Simulation summary

Sc6CuAuIn4 (I4/mmm), +3% biaxial strain in the (001) plane
functional: DFT (PBEsol)
lowest optical phonon at the zone centre (negative if imaginary): -42.95 cm⁻¹